1. Si₂Cl₆* on TaSi₂(10-12) (Si-terminated) with 15.7 F per nm² pre-adsorbed, 1.53 nm² of surface per periodic cell: optB88-vdW//rev-vdW-DF2 (remark: the same calculation in rev-vdW-DF2 missed its lab check on clean surfaces; the surface itself rearranges; the layer rearranges into a lower form than its reference; the layer has a lower arrangement that the search missed; the search may have missed a lower arrangement of the layer; may include a further rebuilding of the surface) Ead (negative = bound) -0.62 eV, adsorption energy relative to that on the clean surface (positive = destabilized) 0.05 eV